Task: estimate the r2SCAN result for Sr2Fe2Rh3B4 (space group Fmmm).
Answer: elastic shear modulus 82 GPa and Young's modulus E 206 GPa